Simulation summary

cubic Rb$_{2}$ScGaF$_{6}$ (space group Fm$\bar{3}$m, cubic) / hybrid DFT (HSE06) / calculated smallest direct gap 5.49 eV